DFT results

| Crystal | Symmetry | Case | Theory | Result |
|---|---|---|---|---|
| Zr5MnSb3 | P63/mcm | Nb substituting for Zr (8-fold site), 1 in 20 | r2SCAN+rVV10 | mean density of states in a window of roughly ±0.4 eV centred on E_F 0.657 states/eV per atom; spin polarization near E_F -9.64 %; net μ_spin per cell 11.45 Bohr magnetons; highest spin moment of any atom 3.537 Bohr magnetons |
| Mg4IrCu | P4/mmm | - | DFT-HSE06 | mean density of states in a window of roughly ±0.4 eV centred on E_F 0.235 states/eV per atom |
| Tl2CrFCl3 | Immm | - | DFT-PBEsol | mean density of states in a window of roughly ±0.4 eV centred on E_F 0.196 states/eV per atom; spin polarization near E_F 89.88 %; highest spin moment of any atom 3.208 Bohr magnetons |
| PtZn7 | Fm-3m, #225 | Pd-for-Pt substitution (Pd(Pt)), x_Pd = 25% | HISS | mean density of states in a window of roughly ±0.4 eV centred on E_F 0.182 states/eV per atom |
| La2Rh4Ga3Al | P-4m2, #115 | neutral Al antisite on the Rh site (Al(Rh)) (site 1 of 3), 30-atom simulation cell | DFT-r2SCAN | mean density of states in a window of roughly ±0.4 eV centred on E_F 0.589 states/eV per atom |
| BiNiF6 | R-3, #148 | Zn-for-Ni substitution (Zn(Ni)), on 1 of 4 sublattice sites | DFT-PBEsol | mean density of states in a window of roughly ±0.4 eV centred on E_F 0.225 states/eV per atom; highest spin moment of any atom 0.654 Bohr magnetons |
| CaY3Pt8 | P3m1, #156 | - | r2SCAN+rVV10+SOC | mean density of states in a window of roughly ±0.4 eV centred on E_F 0.588 states/eV per atom |
| Ti2MoAl5 | P4/mmm, #123 | neutral Ti antisite on the Al site (Ti(Al)) (next to 8 Al and 4 Mo), 32-atom simulation cell | DFT-PBEsol | mean density of states in a window of roughly ±0.4 eV centred on E_F 0.711 states/eV per atom |
| BaSbAs | P2_1/m, #11 | - | DFT-HSE06 | mean density of states in a window of roughly ±0.4 eV centred on E_F 0.257 states/eV per atom |
| InGa4As2Sb3 | R3m | - | DFT (LDA) | mean density of states in a window of roughly ±0.4 eV centred on E_F 0.045 states/eV per atom |
| Y4Co3Zn | Pmm2, #25 | neutral Zn antisite on the Co site (Zn(Co)) (site 2 of 3), 32-atom simulation cell | DFT-r2SCAN | mean density of states in a window of roughly ±0.4 eV centred on E_F 0.806 states/eV per atom; spin polarization near E_F -28.19 %; net μ_spin per cell 5.568 Bohr magnetons; highest spin moment of any atom 1.537 Bohr magnetons |
| hexagonal close-packed yttrium | - | substitutional Sc impurity (Sc(Y)), on 1 of 36 sublattice sites | DFT-HSE06 | mean density of states in a window of roughly ±0.4 eV centred on E_F 1.420 states/eV per atom |